{"compound": "CaSnO3 (calcium metastannate)", "space_group": "R-3", "system": "(11-20)-oriented surface, thickness t = 11.0 Å", "method": "hybrid DFT (HSE06)", "calculated lowest direct bandgap [eV]": 3.973}
{"compound": "ScAuGa", "space_group": "P-6m2", "method": "DFT (PBEsol)", "density of states N(E) averaged over approximately EF ± 0.4 eV [states/eV per atom]": 0.521}
{"compound": "MgPd2As", "space_group": "Cmcm", "method": "DFT (PBEsol)", "heat of formation [eV atom⁻¹]": -0.55}
{"compound": "VTa4NbC6", "space_group": "P3m1", "system": "neutral Ta monovacancy (site 1 of 4), 48-atom supercell", "method": "HSEsol", "density of states N(E) averaged over approximately EF ± 0.4 eV [states/eV per atom]": 0.271}
{"compound": "Al2SiSe", "space_group": "I-42d", "system": "P replacing Si, site fraction 1/8", "method": "hybrid DFT (HSE06)", "energy of substitution [eV]": -0.51}
{"compound": "rhombohedral potassium metaniobate", "system": "Zn replacing Nb, site fraction 1/7", "method": "r²SCAN+D3(BJ)-ATM", "energy of substitution [eV]": 10.99}
{"compound": "IrRh2NiAl4", "space_group": "R-3m", "system": "neutral Ir vacancy, 32-atom cell", "method": "vdW-DF-cx", "density of states N(E) averaged over approximately EF ± 0.4 eV [states/eV per atom]": 0.424}
{"compound": "MgCdSTe", "space_group": "P3m1", "system": "Se replacing Te (site 1 of 3), site fraction 1/12", "method": "vdW-DF-cx", "calculated maximum gap around the Fermi energy [eV]": 0.630, "calculated electronic gap between occupied and empty levels [eV]": 0.630}